Calculated properties

Compound; Symmetry; System; Functional; Surface energy [J/m²]
anti-Th3P4-type Y₄Sb₃; -; (411) facet; r2SCAN+rVV10; 1.12
Na2Zn2Si2O7; Ama2; (100) surface; DFT (r2SCAN); 0.71